First-principles data

Q: What does a mean-field microkinetic model on optB88-vdW//rev-vdW-DF2 (worse than guessing on published processes) give for thermal ALD of TiSi2 on Si-terminated C49-TiSi2(021) (axes a < c < b) from Ti(N(CH3)2)4, then SiH3N(CH3)2 (doses: 10 Pa for 2 s then 100 Pa for 10 s, with 5 s purges) (remark: this model missed its lab check; the model has no sink for the precursor's carbon, so any that stays limits growth; no growth of TiSi2, with solid SiC favoured; that may be false, as this functional puts deposition too far uphill)?
A: The net Si growth per cycle (400 °C) is 0.00 atoms/nm² and the net Ti growth per cycle (400 °C) is 0.00 atoms/nm².